First-principles data

1. Mg2Zn3Te5 (R3m), (010) surface, 8.7 Å film: PBE+D3 E_vac − E_CBM 3.25 eV
2. NiRuZrSi2 (I-4m2), (100) face, 7.7 Å thin film: r2SCAN+rVV10 electronic density of states near the Fermi level (within about 0.2 eV) 0.683 states/eV per atom
3. AlNaGe (P4/nmm), neutral Ge antisite on the Al site (GeAl), supercell of 24 atoms: PBE mean radial displacement of the defect's first coordination shell (positive outward) 0.035 Å, maximum displacement of a host atom from its unrelaxed position 0.058 Å
4. AlSc2Ga3N6 (P31m), (10-10) face, 4.9 Å thin film: PBEsol E_surf 1.68 J/m²